First-principles data

- Er3Ni4Ge4 (Immm), (114) surface, no spin: r2SCAN surface formation energy 1.52 J/m²